Calculated properties

Task: estimate the GGA-PBEsol result for anti-CdI2-type Ta2C.
Answer: resistivity times mean free path, ρλ (in the basal plane) 24.29 10⁻¹⁶ Ω m² and resistivity times mean free path, ρλ (along c) 21.50 10⁻¹⁶ Ω m²

Q: What does r²SCAN give for fcc Pt (-1.2% equibiaxial strain in (001))?
A: The resistivity times mean free path, ρλ (in the basal plane) is 3.578 10⁻¹⁶ Ω m², the resistivity times mean free path, ρλ (along c) is 3.650 10⁻¹⁶ Ω m², the energy relative to the unstrained cell is 3.468 meV/atom and the mean in-plane stress, positive in tension is -3.267 GPa.

Q: What does GGA-PBEsol give for trigonal NiCuGa (P3m1, No. 156) (in the NiCuAl lattice)?
A: The resistivity times mean free path, ρλ (in the basal plane) is 8.248 10⁻¹⁶ Ω m² and the resistivity times mean free path, ρλ (along c) is 8.836 10⁻¹⁶ Ω m².

Q: What does GGA-PBEsol give for trigonal TaW2 (P-3m1, No. 164)?
A: The resistivity times mean free path, ρλ (in the basal plane) is 8.576 10⁻¹⁶ Ω m² and the resistivity times mean free path, ρλ (along c) is 8.523 10⁻¹⁶ Ω m².